Brᵢ migration in anatase (TiO₂) (path: the lowest for long-range travel, charge +1) was studied in DFT (r2SCAN) (remark: not checked against measurements), where its minimum eigenvalue of ΔP_ij = P_ij(saddle) − ⟨P_ij(ground state)⟩, averaged over orientations, P being the elastic dipole tensor (positive for expansion) equals -7.7 eV, its middle eigenvalue of ΔP = P_saddle − ⟨P_ground state⟩, with ⟨ ⟩ the average over orientations (positive for lattice expansion) equals 0.7 eV and its largest eigenvalue of ΔP_ij = P_ij(saddle) − ⟨P_ij(ground state)⟩ averaged over orientations (positive for lattice expansion) equals 17.7 eV.

Within hybrid DFT (HSE06), Pdᵢ migration in bixbyite Y₂O₃ (path: the lowest for long-range travel, charge 0) (remark: a rival form or path lies close; not checked against measurements) is found to have a minimum eigenvalue of ΔP_ij = P_ij(saddle) − ⟨P_ij(ground state)⟩, averaged over orientations, P being the elastic dipole tensor (positive for expansion) of -7.4 eV, a middle eigenvalue of ΔP = P_saddle − ⟨P_ground state⟩, with ⟨ ⟩ the average over orientations (positive for lattice expansion) of -2.5 eV and a largest eigenvalue of ΔP_ij = P_ij(saddle) − ⟨P_ij(ground state)⟩ averaged over orientations (positive for lattice expansion) of -0.8 eV.

Within DFT (PBEsol), Agᵢ migration in sphalerite (ZnS) (path: the lowest for long-range travel, charge +1) (remark: a rival form or path lies close; an unconfirmed saddle; not checked against measurements) is found to have a minimum eigenvalue of ΔP_ij = P_ij(saddle) − ⟨P_ij(ground state)⟩, averaged over orientations, P being the elastic dipole tensor (positive for expansion) of -0.7 eV, a middle eigenvalue of ΔP = P_saddle − ⟨P_ground state⟩, with ⟨ ⟩ the average over orientations (positive for lattice expansion) of 3.2 eV and a largest eigenvalue of ΔP_ij = P_ij(saddle) − ⟨P_ij(ground state)⟩ averaged over orientations (positive for lattice expansion) of 3.2 eV.

Diffusion of the Ni_Pt-V_Pt complex in Pt (path: the lowest for long-range travel) was studied in DFT (PBEsol) (remark: a rival form or path lies close; this method missed its lab check), where its minimum eigenvalue of ΔP_ij = P_ij(saddle) − ⟨P_ij(ground state)⟩, averaged over orientations, P being the elastic dipole tensor (positive for expansion) equals 0.2 eV, its middle eigenvalue of ΔP = P_saddle − ⟨P_ground state⟩, with ⟨ ⟩ the average over orientations (positive for lattice expansion) equals 1.0 eV and its largest eigenvalue of ΔP_ij = P_ij(saddle) − ⟨P_ij(ground state)⟩ averaged over orientations (positive for lattice expansion) equals 8.8 eV.